DFT results

| compound | space group | case | theory | remark | result |
|---|---|---|---|---|---|
| bare Ru(0001) | - | C atom (in C8H20N2Si; bonded to N and 3 C; C-N 1.51 Å, C-C 1.52 to 1.53 Å) of reacted SiH2(NHtBu)2 (split into C8H21N2Si (on Ru) and H (on Ru)), coverage 0.63 per nm² | r²SCAN on r²SCAN+rVV10 geometries | other products may be lower | ground-state QTAIM charge of C 0.35 e; Q<sub>Bader</sub> of C (final state, incl. core-hole charge) -0.72 e; Bader electrons gained by the adsorbate upon core-hole creation (overestimates the charge transfer) 0.55 |
| Mo(110), with half a layer of O in threefold hollows (2×1) | - | C atom (in CH3; bonded to 3 H, and to 3 Mo of the surface) of reacted HfCp2Me2 (split into C11H13Hf (on O) and CH3 (on Mo)), coverage 0.89 per nm² | r²SCAN on r²SCAN+rVV10 geometries | other products may be lower | ground-state QTAIM charge of C -0.51 e; Q<sub>Bader</sub> of C (final state, incl. core-hole charge) -1.25 e; Bader electrons gained by the adsorbate upon core-hole creation (overestimates the charge transfer) 0.58 |
| bare AlN(10-10) | - | C atom (bonded to 3 H and Si; C-Si 1.85 Å) of intact adsorbed SiMe2(NMe2)2, coverage 1.08 per nm² | r²SCAN on r²SCAN+rVV10 geometries | at best metastable, as a reacted form is lower | ground-state QTAIM charge of C -0.80 e; Q<sub>Bader</sub> of C (final state, incl. core-hole charge) -1.46 e; Bader electrons gained by the adsorbate upon core-hole creation (overestimates the charge transfer) 0.14 |
| p(2×2)-O/Ir(111) (0.25 ML, fcc hollow) | - | C atom (bonded to N and 2 C; C-N 1.35 Å, C-C 1.39 to 1.41 Å) of intact adsorbed benzotriazole, coverage 0.98 per nm² | r²SCAN on r²SCAN+rVV10 geometries | - | ground-state QTAIM charge of C 0.34 e; Q<sub>Bader</sub> of C (final state, incl. core-hole charge) -0.80 e; Bader electrons gained by the adsorbate upon core-hole creation (overestimates the charge transfer) 0.67 |
| gaseous tetrakis(tert-butoxo)zirconium (Zr(OtBu)4) | - | C atom (bonded to 3 H and C; one of 12 alike), isolated molecule | r²SCAN on r²SCAN+rVV10 geometries | - | ground-state QTAIM charge of C 0.08 e; Q<sub>Bader</sub> of C (final state, incl. core-hole charge) -1.09 e |
| clean MgO(100) surface | - | C atom (bonded to 3 H and O) of intact adsorbed MeOH, coverage 0.71 per nm² | r²SCAN on r²SCAN+rVV10 geometries | - | ground-state QTAIM charge of C 0.47 e; Q<sub>Bader</sub> of C (final state, incl. core-hole charge) -0.56 e; Bader electrons gained by the adsorbate upon core-hole creation (overestimates the charge transfer) 0.12 |
| pristine (010) facet of Pnma NiSi (smallest lattice constant b) | - | C atom (in C8H13Pt; bonded to H, 2 C and Pt; one of 4 alike) of reacted Pt(MeCp)Me3 (split into C8H13Pt (on Si) and CH3 (on Si)), coverage 0.89 per nm² | r²SCAN on r²SCAN+rVV10 geometries | the thin slab distorts; the surface is metastable, as it has a lower form; other products may be lower | ground-state QTAIM charge of C 0.03 e; initial-state ΔBE(C 1s) range across like atoms (max − min) 0.30 eV |
| gaseous bis(ethylcyclopentadienyl)ruthenium (Ru(EtCp)2) | - | C atom (bonded to 3 H and C; one of 2 alike), isolated molecule | r²SCAN on r²SCAN+rVV10 geometries | - | ground-state QTAIM charge of C -0.01 e; Q<sub>Bader</sub> of C (final state, incl. core-hole charge) -1.10 e |
| amorphous SiO<sub>2</sub> with a surface Si-CH<sub>3</sub> density of 4.1 nm⁻² | - | surface C atom (bonded to 3 H, and to C of the adsorbate; 0.1 Å above the adsorbate-free surface's top heavy atom) beside reacted hexafluoroacetylacetone (enol) (turned into C6H5F6O2 (with CH3 from the slab, on Si)), coverage 0.69 per nm² | r²SCAN on r²SCAN+rVV10 geometries | one small patch, and a learned potential made the glass; other products may be lower | ground-state QTAIM charge of C -0.08 e; Q<sub>Bader</sub> of C (final state, incl. core-hole charge) -1.09 e |
| hydroxylated monoclinic HfO<sub>2</sub>(-111) surface (2.3 terminal OH/nm², 2.3 bridging OH/nm²) | - | C atom (bonded to 3 H and Si; one of 3 alike) of intact adsorbed SiMe3(OEt), coverage 0.76 per nm² | r²SCAN on r²SCAN+rVV10 geometries | - | ground-state QTAIM charge of C -0.75 e; Q<sub>Bader</sub> of C (final state, incl. core-hole charge) -1.41 e; Bader electrons gained by the adsorbate upon core-hole creation (overestimates the charge transfer) 0.09; initial-state ΔBE(C 1s) range across like atoms (max − min) 0.27 eV |
| bare amorphous InGaZnO4 | - | C atom (bonded to 3 H and Si; C-Si 1.86 Å; one of 5 alike) of intact adsorbed SiMe3(NHSiMe3), coverage 0.86 per nm² | r²SCAN on r²SCAN+rVV10 geometries | one small patch, and a learned potential made the glass; a bond of the surface opens | ground-state QTAIM charge of C -0.76 e; Q<sub>Bader</sub> of C (final state, incl. core-hole charge) -1.44 e; Bader electrons gained by the adsorbate upon core-hole creation (overestimates the charge transfer) 0.11; initial-state ΔBE(C 1s) range across like atoms (max − min) 0.23 eV |
| clean TiN(100) surface | - | C atom (bonded to H, C and S, and to Ti of the surface; one of 2 alike) of intact adsorbed thiophene, coverage 0.86 per nm² | r²SCAN on r²SCAN+rVV10 geometries | - | ground-state QTAIM charge of C -0.36 e; Q<sub>Bader</sub> of C (final state, incl. core-hole charge) -1.10 e; Bader electrons gained by the adsorbate upon core-hole creation (overestimates the charge transfer) 0.64 |
| surface-hydroxylated (0001) α-Al<sub>2</sub>O<sub>3</sub> (areal density of bridging OH = 15.3 nm⁻²) | - | C atom (in C13H17HfO; bonded to H and 2 C; one of 3 alike) of the adsorbed product of the step O-H* + Hf(MeCp)2Me(OMe) → O-Hf(MeCp)2(OMe)* + CH4, coverage 0.73 per nm² | r²SCAN on r²SCAN+rVV10 geometries | the product may have lower forms | ground-state QTAIM charge of C -0.09 e; Q<sub>Bader</sub> of C (final state, incl. core-hole charge) -1.25 e; Bader electrons gained by the adsorbate upon core-hole creation (overestimates the charge transfer) 0.12; initial-state ΔBE(C 1s) range across like atoms (max − min) 0.22 eV |
| 4H-SiC | P63mc | B on C's site next to P on Si's site, 4H polytype, charge 0, on the C site with 4 Si at 1.89 Å and the Si site with 4 C at 1.88 to 1.89 Å | r2SCAN | - | mean QTAIM charge q(C) of 3 atoms 2.3 Å from the centre of the defect -2.48 e; mean QTAIM charge q(Si) of 3 atoms 2.4 Å from the centre of the defect 2.56 e; mean QTAIM charge q(Si) of 6 atoms 3.2 Å from the centre of the defect 2.73 e; mean QTAIM charge q(Si) of 2 atoms 3.9 Å from the centre of the defect 2.73 e |
| hexagonal InN (indium nitride) | #186 | C substituting for N at the I2 intrinsic stacking fault on (0001), charge -1 | r2SCAN | - | QTAIM charge of C in the site adjacent to the fault plane -1.48 e; nearest-neighbor distance of C on the site nearest the fault plane 2.152 Å; Bader charge of C far from the fault -1.51 e; nearest-neighbor distance of C far from the fault 2.148 Å |
| H-terminated Si(100)-(2×1) (one H per dimer atom) | - | C atom (in C2HF3O2; bonded to 3 F and C) of reacted CF3COOH (inserted into a surface Si-Si bond), coverage 0.85 per nm² | r²SCAN on r²SCAN+rVV10 geometries | other products may be lower; less sure, as electrons probably drifted into a level that the hole pulls down | Q<sub>Bader</sub> of C (final state, incl. core-hole charge) 0.90 e; Bader electrons gained by the adsorbate upon core-hole creation (overestimates the charge transfer) 0.23 |